Computed values

3C-SiC (F-43m), Y on Si's site, charge +1, 2 unpaired electrons by DFT (PBEsol) (remark: from a small supercell, whose images affect the defect strongly) => Y–C distance to the 3 nearest C neighbors 2.21 Å, radial force constant kr between Y and each of its 3 nearest C neighbours 9.2 eV/Å², d(Y–C) for the 4th nearest C atom 2.22 Å, k_stretch(Y–C) for the 4th nearest C 10.1 eV/Å²
gas-phase abstraction Sc(Me-amd)Cp2 + CH3 → Sc(CH3NC(CH3)NCH2)Cp2 + CH4, Me-amd: N,N'-dimethylacetamidinate by transition-state theory with Eckart tunneling on r²SCAN-D4//ωB97X-D3(BJ) (remark: not checked against measurements) => log10 of the bimolecular rate constant in cm³/(molecule·s) at 100 °C (high-pressure limit) -15.4, log10 of the bimolecular rate constant in cm³/(molecule·s) at 200 °C (high-pressure limit) -15.2, log10 of the bimolecular rate constant in cm³/(molecule·s) at 300 °C (high-pressure limit) -14.9, log10 of the bimolecular rate constant in cm³/(molecule·s) at 400 °C (high-pressure limit) -14.7
dissociative electron attachment to gas-phase SiCl₂(THF) yielding Cl⁻ and SiCl(THF), thf: tetrahydrofuran by CCSD(T)//ωB97X-D3(BJ) (remark: not checked against measurements) => reaction threshold energy from thermochemistry at 0 K 0.91 eV
bare Pd(111), ordered monolayer of the phosphonic acid C10H6F17O3P (R-PO(OH)2 → RPO3H* + ½ H2, R = 1H,1H,2H,2H-perfluorodecyl), 2.54 molecules per nm², 1 per cell by r²SCAN+rVV10 on rev-vdW-DF2 geometries (remark: this kind of calculation missed its lab check; r2SCAN+rVV10's magnetism here may be an artefact; such changes were mostly too negative; without spin, though the layer may be magnetic) => ΔΦ 0.54 eV